{"compound": "Nb2WTiC4", "space_group": "Cm, #8", "method": "HSE06", "V/N [Å3/atom]": 10.9}
{"compound": "KMgBiCl6", "space_group": "P312", "method": "PBEsol+D3", "V/N [Å3/atom]": 28.1}
{"compound": "ordered Hf0.5Zr0.5CoAs", "space_group": "P-4m2, #115", "method": "PBEsol+DMFT", "long-time d-shell moment in the paramagnet (maximum over sites) [μ_B]": 0.045, "instantaneous d-shell moment (maximum over sites) [μ_B]": 1.345}
{"compound": "BN", "space_group": "F-43m", "system": "+3.6% uniaxial strain along [001], other dimensions held", "experiment": "unstrained BN (zincblende, F-43m): refractive index = 2.117 (visible range)", "method": "HSE06+BSE", "refractive index at 589 nm including excitonic effects": 2.264}
{"compound": "GaSCl", "space_group": "P2_1/m, #11", "method": "LDA", "remark": "without LO-TO splitting", "highest optical phonon frequency at Γ [cm⁻¹]": 452}
{"compound": "Sr2SCl2", "space_group": "R-3m, #166", "method": "LDA", "remark": "without LO-TO splitting", "highest optical phonon frequency at Γ [cm⁻¹]": 244}
{"compound": "Mg2TeO5", "space_group": "Cmcm, #63", "method": "r2SCAN0", "computed bandgap [eV]": 5.31}
{"compound": "CaZnSn", "space_group": "P6_3mc, #186", "system": "external pressure of 1 GPa", "method": "PET-MAD-S 1.6 (machine-learned potential)", "remark": "without LO-TO splitting", "highest optical phonon frequency at Γ [cm⁻¹]": 225}
{"compound": "CrPt", "space_group": "P4/mmm, #123", "method": "PBEsol", "remark": "not the ground state", "lowest optical-branch frequency at the BZ center (negative for an imaginary mode) [cm⁻¹]": 174.5}
{"compound": "Heusler VRu2Si", "system": "external pressure of 2.5 GPa", "method": "PBEsol+DMFT", "remark": "not the ground state", "long-time d-shell moment in the paramagnet (maximum over sites) [μ_B]": 0.719, "instantaneous d-shell moment (maximum over sites) [μ_B]": 1.914, "mass enhancement m*/m": 1.712}
{"compound": "Hf3Sc3Ru4Ga2", "space_group": "I4/mmm, #139", "method": "r2SCAN", "crystallographic density Dx [g/cm³]": 9.774, "mean NN distance [Å]": 2.778, "unit-cell parameter a [Å]": 4.612, "c-axis length [Å]": 19.40, "average distance between Sc and its 14 nearest neighbours [Å]": 3.003, "average distance between Hf and its 14 nearest neighbours [Å]": 3.003}
{"compound": "NaSnH", "space_group": "P2_1/m, #11", "method": "PBEsol", "lowest optical-branch frequency at the BZ center (negative for an imaginary mode) [cm⁻¹]": 82.57}